DFT results

Calculations on tetragonal Sr2LaMg [P4mm] with r2SCAN yield an elastic modulus c11 of 33.3 GPa, an elastic modulus c12 of 11.1 GPa, an elastic modulus c13 of 12.3 GPa, an elastic modulus c33 of 25.3 GPa, an elastic modulus c44 of 14.5 GPa and an elastic modulus c66 of 14.9 GPa.
Calculations on tetragonal FeRh2Pt [P4/mmm] with r2SCAN yield a B0 of 248 GPa.
Calculations on monoclinic Ba6PtAs2N [P21/c] with r²SCAN+rVV10 yield a minimum Ba–N interatomic distance of 2.72 Å, a minimum Ba–Pt interatomic distance of 3.08 Å and a minimum Ba–As interatomic distance of 3.27 Å.
With r2SCAN, we obtain for orthorhombic MoNi2 [Cmcm] (remark: metallic, and in good metals electrons carry most of the heat) a Wiedemann–Franz estimate of κe at T = 300 K of 44 W/m-K, a K/μ of 2.84, a longitudinal wave speed cL of 6.21 km s⁻¹, a transverse acoustic velocity of 3.04 km s⁻¹, a vm of 3.41 km s⁻¹, a Debye temperature θD of 443 K and a minimum phonon thermal conductivity of 1.3 W/m-K.
With r2SCAN, we obtain for hexagonal Ti5MoGa3 [P63/mcm] a volume of 15.8 Å^3/atom.
Calculations on orthorhombic La6CuZn5 [Immm] with r2SCAN yield an imaginary part of the interband dielectric function at 3 eV of 8.1 and an imaginary part of the interband dielectric function at 5 eV of 7.0.
With HSE06, we obtain for orthorhombic Ag2ZnF4 [Pbam] a calculated band gap of 2.66 eV.
Calculations on cubic Rb3AlH6 [Fm-3m] with r²SCAN shifted to the HSE06 gap yield an E_onset (direct absorption, α = 10/μm) of 4.99 eV, a 589 nm absorption coefficient due to k-conserving transitions of 0.00 per μm and a photovoltaic efficiency limit of a 0.5 μm film from direct optical transitions of 0.0 %.
Calculations on tetragonal Mg4Au5Sn [P4/mmm] with r2SCAN yield a minimum Mg–Au interatomic distance of 2.80 Å and a minimum Au–Sn interatomic distance of 3.06 Å.
Calculations on hexagonal Nb2V3Fe [P63/mmc] with r2SCAN yield a calculated band gap of 0.00 eV.
With r²SCAN+U+rVV10, we obtain for RbPbCo2Br8 [R-3] a modulus of the Co atomic spin moment with SO coupling of 2.57 Bohr magnetons.
Calculations on Li8CrS6 [P63cm] with r²SCAN shifted to the HSE06 gap yield a long-wavelength refractive index of 2.11, an electronic part of the relative permittivity (εel) of 4.44, a RI at 589 nm of 2.32, a birefringence in the long-wavelength limit of 0.054, a double refraction for 589 nm light of 0.119 and an E_onset (direct absorption, α = 1/μm) of 2.33 eV.